DFT results

| Crystal | Case | Theory | Remark | Solute binding energy relative to a substitutional site in bulk Ag, negative if bound [eV] |
|---|---|---|---|---|
| Ga-doped Ag Σ5 (310)[001] symmetric tilt grain boundary (fcc) | Ag-site substitution at the site of greatest compression, GB area per solute 1.07 nm² | r2SCAN | this method missed its lab check | 0.03 |